Calculated properties

| crystal | system | functional | remark | lattice thermal conductivity (LTC) at T = 200 K [W m⁻¹ K⁻¹] | lattice thermal conductivity (LTC) at T = 400 K [W m⁻¹ K⁻¹] | lattice thermal conductivity (LTC) at T = 600 K [W m⁻¹ K⁻¹] |
|---|---|---|---|---|---|---|
| beta-gallium oxide | Mo incorporated on the Ga sublattice (Mo_Ga), tetrahedral Ga site, charge +1, 2 unpaired electrons, no free-carrier scattering, 1e20 defects/cm³, averaged over directions | HSE06 (partly with r2SCAN force constants) + T-matrix and Boltzmann transport | the same calculation in r2SCAN missed its lab check on dopants that give free carriers; the defect's scattering is probably a little low; leaves out scattering by the defect's spin or reorientation | 17.3 | 9.04 | 6.32 |